Simulation summary

Mn3Zn2Al in Cmmm by HSE06 hybrid DFT → net magnetic moment μ 1.99 μB/atom
orthorhombic CsRbS2 (cesium rubidium sulfide) in Pmc21 by PET-OMAD-S+D3(BJ) (machine-learned potential) → V/N 28.7 A^3/atom
CaAgIn2 in Cmcm by PET-OMat-S (machine-learned potential) → bulk elastic modulus 44 GPa
orthorhombic AlB2N3 in Cmc21 by PET-MAD-S 1.6 (machine-learned potential) → V/N 7.2 A^3/atom